{"formula": "thermal atomic layer deposition of iridium on the Ir(111) surface from Ir(Me-amd)(CO)2 and CH3CH(CH3)OH", "case": "doses: 10 Pa for 2 s then 100 Pa for 10 s, with 5 s purges, Me-amd: N,N'-dimethylacetamidinate", "xc": "a mean-field microkinetic model on RPBE//rev-vdW-DF2 (worse than guessing on published processes)", "remark": "this model missed its lab check; the model has no sink for the precursor's carbon, so any that stays limits growth; unlimited, CVD-like growth from an endless supply of gas, with solid C favoured; not yet steady", "net Ir growth per cycle (400 °C) [atoms/nm²]": 0.16}